| Compound | Space group | Case | Theory | Remark | Result |
|---|---|---|---|---|---|
| YTc2 | Fd-3m | - | DFT-r2SCAN | - | average vacancy-set energy 2.53 eV |
| Nb4C3Sb2 | P-3m1 | - | r2SCAN+rVV10 | - | mean atomic volume 15.9 A^3/atom |
| rhombohedral Hf₃C₂As₂ | R-3m, no. 166 | - | DFT-PBEsol | - | heat of formation -0.79 eV per atom |
| Gd2Si2O7 | Pnma | - | DFT-r2SCAN | - | heat of formation -3.45 eV per atom |
| cubic intermetallic Tb₄Al₁₃ | Im-3m, no. 229 | - | DFT-r2SCAN | - | bulk modulus K 77 GPa |
| LiCr4N5 | P-1 | - | DFT-r2SCAN | - | largest site-resolved magnetic moment 2.17 μB; saturation magnetisation μ_0M_s 0.21 T; abs((N_↑ − N_↓)/(N_↑ + N_↓)) at E_F 23 %; energy by which FM order is favored over the best competing order -95 meV per magnetic atom |
| Cu5Sn4 | C2/m | - | DFT-r2SCAN | - | bulk modulus K 95 GPa |
| monoclinic Na₁₆Ce₉O₂₇ | Cm, no. 8 | - | DFT-r2SCAN | - | heat of formation -2.64 eV per atom |
| trigonal aluminum chromium vanadium oxide (Al₅Cr₂V₅O₁₈) | P-3, no. 147 | (0001) slab | DFT-r2SCAN | may be polar | surface energy γ 1.67 J/m2 |
| AlCr2O6 | P42/mnm | - | DFT-r2SCAN | - | largest site-resolved magnetic moment 1.56 μB; saturation magnetisation μ_0M_s 0.42 T; abs((N_↑ − N_↓)/(N_↑ + N_↓)) at E_F 100 %; energy by which FM order is favored over the best competing order 63 meV per magnetic atom |
| ZrGaAl2 | P4/mmm | - | DFT-PBEsol | - | bulk modulus K 107 GPa |
| rhombohedral palladium ruthenium fluoride (PdRuF₆) | R-3, no. 148 | - | DFT-r2SCAN | - | ρ 5.09 g cm⁻³; decomposition energy (negative if stable) -49 meV atom⁻¹; E_coh per atom 3.74 eV per atom |
| trigonal tantalum tungsten nitride (TaW₃₀N₄₈) | P-31m, no. 162 | - | DFT-r2SCAN | - | largest site-resolved magnetic moment 0.13 μB; saturation magnetisation μ_0M_s 0.03 T; abs((N_↑ − N_↓)/(N_↑ + N_↓)) at E_F 16 %; energy by which FM order is favored over the best competing order 6 meV per magnetic atom |
| orthorhombic intermetallic Cu₉Al | Pmma, no. 51 | - | DFT-r2SCAN | - | total magnetic moment per atom 0.00 μB/atom |
| trigonal thorium aluminum silicide (ThAl₂Si₂) | P-3m1, no. 164 | - | DFT-r2SCAN | - | total magnetic moment per atom 0.00 μB/atom |
| tetragonal intermetallic W₂Co | P4₂/mnm, no. 136 | - | DFT-r2SCAN | - | mean atomic volume 14.1 A^3/atom |